DFT results

CsCeO2F in P4/mmm
functional: r2SCAN+rVV10
hole self-trapping energy: 0.34 eV
ε_STH − ε_VBM: 1.25 eV

ZrHg3 in Pm-3m
functional: r²SCAN
formation energy from the elements: -0.12 eV/atom

RbAlMo2O8 in P-3m1
functional: the Bethe-Salpeter equation (on r2SCAN's bands)
BSE-calculated electron–hole binding energy of the lowest-lying spin-singlet exciton: 2.480 eV
energy separation from S1 to the first bright excitonic state: 457 meV
E(first non-dark singlet) − E(S1): 154 meV
total oscillator strength of the lowest bright exciton: 0.30 per nm³
oscillator strength f of the lowest-energy bright exciton, maximized over light polarization: 0.5 per nm³
energy of the lowest singlet exciton relative to the lowest triplet: 460.5 meV

SnS–50% SnSe solid solution with 10^19.6 cm⁻³ Na doping, grown at 625 °C (anion share 0.7)
functional: VASP (PBEsol with hybrid band edges)
log₁₀ of the hole density in cm⁻³: 19.63
log10 of the number of compensating elementary charges per cm³: 15.61
solid solubility as log10(atoms/cm³): 20.28
μ − μ_sat: -0.277 eV